Simulation summary

Be$_2$Ge$_2$P$_3$Sb (space group C2) by r2SCAN meta-GGA => atomic volume 19.2 A^3/atom
Al6As5Sb (space group P3m1) by DFT-LDA => formation energy from the elements -0.40 eV atom⁻¹
Li$_2$CdSiTe$_4$ (space group I-42m), -2.25% strain along the [001] axis, no transverse cell relaxation by B3LYP => calculated energy gap 2.45 eV
carbon ditelluride (space group Pbcn), biaxial ε$_∥$ = +1.2%, (001) plane by r²SCAN+D3(BJ) => directional harmonic mean hole mass ⟨1/m$_h$*⟩⁻¹ 0.522 m_e, energy relative to the unstrained structure 0.416 meV per atom, average in-plane stress (σ$_{xx}$ + σ$_{yy}$)/2 (tensile > 0) 0.155 GPa